{"compound": "Ru(C2H5)Cp(CO)2 adsorbed on Ru(0001) precovered with 5.0 O per nm²", "system": "1.59 nm² cell", "method": "rev-vdW-DF2", "nearest-neighbor distance from adsorbate Ru to surface Ru [Å]": 2.74, "shortest C–Ru bond length between adsorbate and surface [Å]": 1.95, "shortest O–Ru bond length between adsorbate and surface [Å]": 2.20, "r_max(Ru–C), adsorbate-internal bonds [Å]": 2.32, "maximum C-C bond length within the adsorbate [Å]": 1.51, "r_max(C–O), adsorbate-internal bonds [Å]": 1.24}
{"compound": "the (11-21)[1-100] symmetric tilt grain boundary in hcp Re", "method": "GGA-PBEsol", "remark": "not checked against measurements", "separation energy [J/m²]": 7.44}
{"compound": "Si3N4", "system": "struck N lattice atom, β-Si3N4 structure, on a threefold axis, bonded to 3 Si, 182-atom cell at 0 K, kicked along [-0.73 0.22 0.51 1], 40° from pointing at a bonded neighbour, on a line that passes 0.4 Å from the Si atom 4.3 Å ahead, one trajectory after a recoil of 15.7 eV", "method": "HSE06 on r2SCAN geometries", "remark": "not checked against measurements", "stored defect energy after relaxation [eV]": 6.08}
{"compound": "an N vacancy near the interface of Al2O3 on GaN(0001)", "system": "0.9 Å into the GaN from interface 2, the N face, (000-1), of GaN against Al2O3, at a site bonded to 1 Al + 3 Ga", "method": "r2SCAN meta-GGA", "remark": "one site in one model; one charge is only metastable; the same calculation in HSE06 missed its lab check", "ε(+1/0) − E_VBM, GaN [eV]": 2.75, "ε(0/-1) − E_VBM, GaN [eV]": 3.21}
{"compound": "gas-phase reaction Hf(MeCp)2Me(OMe) → Hf(MeCp)Me(OMe) + MeCp", "method": "a collision-limit estimate on CCSD(T)//PBE0-D3(BJ)", "remark": "not checked against measurements", "upper-limit estimate of log10(k_∞ / s⁻¹) at T = 200 °C": -22.2, "upper-limit estimate of log10(k_∞ / s⁻¹) at T = 300 °C": -14.6, "upper-limit estimate of log10(k_∞ / s⁻¹) at T = 400 °C": -9.2}
{"compound": "glassy InGaZnO4", "system": "O atom (neighbours Zn at 1.89 Å (which has 4 O), Ga at 1.97 Å (6 O), In at 2.19 Å (6 O), In at 2.34 Å (7 O); 2.52 Å from the defect) at interstitial H (charge 0; as H on metal; nearest metals Zn at 1.8 Å, Zn at 2.3 Å, In at 3.2 Å, Ga at 3.2 Å and In at 3.3 Å)", "method": "HSE06 on r2SCAN geometries", "remark": "a learned potential made the glass; the structure isn't a minimum in HSE06; this form is never the stable one in HSE06", "s-orbital spin population in the atom's PAW sphere [electrons]": 0.004, "p-electron spin moment of the atom within its PAW sphere [electrons]": 0.096}
{"compound": "amorphous SiO2 surface bearing 4.1 OH groups per nm²", "system": "reaction [C11H19O2]* + HfCp(NMe2)3 → NMe2* + [C11H19O2]Hf(C5H5)(NMe2)2* (HfCp(NMe2)3 = (cyclopentadienyl)tris(dimethylamido)hafnium) at a full inhibitor layer of 2,2,6,6-tetramethyl-3,5-heptanedione (enol) (bound by Hthd + OH* → C11H19O2* + H2O; 1.4 per nm²), less one molecule per cell,, 1.45 nm² cell, gas at 10 Pa", "method": "transition-state theory on HSE06-D3(BJ)//r2SCAN+rVV10", "remark": "not checked against measurements; an unconfirmed saddle; one patch of a glass that a learned potential made; other bonds change too; the slab has a lower form; with estimated vibrations", "log10 of the net rate per site in s⁻¹ at 150 °C, for this reaction in the absence of competing ones": -32.0, "log10 of the net rate per site in s⁻¹ at 250 °C, for this reaction in the absence of competing ones": -26.8, "log10 of the net rate per site in s⁻¹ at 350 °C, for this reaction in the absence of competing ones": -23.3}
{"compound": "monoclinic HfO2", "space_group": "P21/c", "system": "P_{O} center, on the O site with 3 Hf neighbours at a mean 2.08 Å, net spin 0 μB at charge +3 and 1 μB at charge +2, in a metastable form at charge +3", "method": "DD-r2SCAN", "remark": "it has rearranged away from the named sites; one charge is never the lowest (negative U); such values missed their lab check", "vertical optical emission energy, conduction band to defect, charge +3 before capture [eV]": 1.56, "E_abs for electron photoemission to the conduction band from q = +2 (vertical) [eV]": 5.33}
{"compound": "clean molybdenum (110) surface", "system": "reaction MoO2Cl2 → MoO2Cl* + Cl* at a full inhibitor layer of ethanol (bound by EtOH → C2H5O* + ½ H2; 5.9 per nm²), less one molecule per cell,, 1.54 nm² cell", "method": "r2SCAN+rVV10", "remark": "not checked against measurements; an unconfirmed saddle; the reference layer relaxed to a lower form", "ΔE‡ relative to the separated reactants [eV]": -4.46, "activation energy E_a referenced to the adsorbed state [eV]": 0.01}
{"compound": "[AlMe2Cl]2 adsorbed on bare Cu(111)", "system": "coverage 0.67 per nm², intact", "method": "r2SCAN+rVV10", "remark": "at best metastable, as a reacted form is lower in r2SCAN+rVV10", "deformation energy of the surface [eV]": 0.01, "adsorbate deformation energy [eV]": 0.04, "adsorbate-surface interaction energy relative to the deformed fragments [eV]": -0.76, "adsorption energy contribution from nonlocal vdW correlation [eV]": -0.55}
{"compound": "cyclo[C(CHCH3)CHCHCHCH] adsorbed on Si-terminated CoSi2(111) precovered with 16.1 Si per nm²", "system": "1.49 nm² cell", "method": "rev-vdW-DF2", "net charge of the adsorbed species by Bader analysis [e]": -1.08, "ΔΦ_ads [eV]": -0.49, "highest harmonic wavenumber of the adsorbate [cm⁻¹]": 3131}
{"compound": "CH3CH(CH2)CH3 group transfer from adsorbed Al(CH3CH(CH2)CH3)F2 to the Al-terminated RuAl(100) surface leaving adsorbed AlF2", "method": "rev-vdW-DF2", "remark": "this method puts whole depositions too far uphill", "reaction energy relative to isolated adsorbed species, without coadsorbate interactions [eV]": 0.78}
{"compound": "GaMe3 adsorbed on bare monoclinic ZrO2(-111)", "system": "coverage 0.75 per nm², intact", "method": "RPBE-D3//r2SCAN+rVV10", "remark": "not checked against measurements", "adsorption energy, defined as E(adsorbate/surface) − E(surface) − E(free adsorbate) [eV]": -1.09}
{"compound": "H/Si(110) (H-capped everywhere but the reacting site)", "system": "band of the bend of GeH bonded to Ge and two Si (2 modes per cell) at the reacting site before the step Cl* + H* → HCl(g) (at two bonded surface atoms (Ge-Cl and Ge-H)), 1.3 nm² cell", "method": "rev-vdW-DF2", "remark": "not checked against measurements", "surface-normal component of the infrared intensity per cell [km/mol]": 1.2}
{"compound": "K–Cr pair (neutral atoms, isolated)", "system": "lowest electronic state found, spin-unrestricted", "method": "scalar-relativistic r2SCAN", "⟨S^2⟩ at 0.2 Å separation": 0.75, "⟨S^2⟩ at 0.25 Å separation": 0.78, "⟨S^2⟩ at 0.3 Å separation": 0.77, "⟨S^2⟩ at 0.35 Å separation": 0.83, "⟨S^2⟩ at 0.4 Å separation": 0.75, "⟨S^2⟩ at 0.45 Å separation": 0.75}
{"compound": "NiAl", "space_group": "Pm-3m", "system": "freestanding (111) thin film (t = 0.74 nm), 9 atomic layers, both faces Al-terminated, with 7.1 F atoms/nm² adsorbed in an ordered layer on the top face", "method": "r2SCAN meta-GGA", "remark": "this method missed its lab check on elements' work functions", "electron work function W, mean of the top and bottom sides [eV]": 5.78}
{"compound": "gaseous W(C6H6)(CO)3", "system": "name: (benzene)tricarbonyltungsten", "method": "ωB97X-D3(BJ)", "Hirshfeld charge of the tungsten atom [e]": 0.07, "Hirshfeld charge on the benzene ligand [e]": 0.22, "stockholder (Hirshfeld) charge on each carbon monoxide ligand [e]": -0.10}
{"compound": "gas-phase dissociative electron attachment e⁻ + Cu(OMe)2 → Cu(OMe) + OCH3⁻", "method": "B2GP-PLYP-D3(BJ)//ωB97X-D3(BJ)", "remark": "not checked against measurements; the double hybrid and the other functionals disagree", "E_th (thermochemical, 0 K) [eV]": 0.33}
{"compound": "gaseous GaCl2(OPh)⁻", "system": "doublet, anion of: dichloro(phenoxo)gallium", "method": "ωB97X-D3(BJ)", "Hirshfeld charge of the gallium atom [e]": 0.24, "net charge on each Cl atom from Hirshfeld population analysis [e]": -0.36, "Hirshfeld charge on the phenoxo ligand [e]": -0.52, "Hirshfeld spin density on Ga": 0.73, "spin population (Hirshfeld) of each chlorine atom": 0.11, "Hirshfeld spin population on the phenoxo ligand": 0.06}
{"compound": "Si0.5Ge0.5(100)-2×1 passivated with one chlorine atom per dimer atom", "system": "recoil ejection of SiCl from the surface, kick along the outward normal to the group SiCl as a whole, which has 1 Si-Si and 2 Si-Ge bonds to the surface and whose Si lies 2.05 Å below the highest atom, 1.22 nm² cell at 0 K", "method": "r2SCAN+rVV10 on r2SCAN geometries", "remark": "not checked against measurements", "energy cost of removing a neutral SiCl group with both fragment and surface held rigid [eV]": 6.05}
{"compound": "gas-phase DEA reaction BCl2Br + e⁻ → BCl2⁻ + Br", "method": "r2SCAN-D4//ωB97X-D3(BJ)", "remark": "not checked against measurements", "E_th (thermochemical, 0 K) [eV]": 3.08}
{"compound": "L21 LuCu2In", "system": "r2SCAN structure", "method": "r2SCAN+SOC", "average carrier speed at the Fermi level [×10⁵ m/s]": 7.83}
{"compound": "beta-Ga2O3", "space_group": "C2/m", "system": "(H_{i}–O_{i}) defect complex, charge +1, at a 3-fold site of O, C1 symmetry, atom: the defect's H, with 1 O as neighbours", "method": "r2SCAN meta-GGA", "on-site IFC along the stiffest principal axis (rest of the lattice fixed) [eV/Å²]": 28.2, "middle eigenvalue of the on-site force-constant matrix with all other atoms held fixed [eV/Å²]": 5.89, "on-site IFC (softest axis, other atoms fixed) [eV/Å²]": 3.06, "ΔZPE (H − D, harmonic approximation) [meV]": 87}
{"compound": "Ruddlesden-Popper phase Sr3Ti2O7 with 1 K-for-Sr and 1 Ta-for-Ti substitutions per 2 formula units", "system": "lowest arrangement found, stress-free, space group Amm2, the ideal Ruddlesden-Popper cell's axes a ≤ b", "method": "r2SCAN+rVV10", "remark": "not checked against measurements; the cell is polar, so this may be a frozen ferroelectric's response; includes local shifts around the defects", "ionic polarization P_ion (nominal charges) [μC/cm2]": 3.2}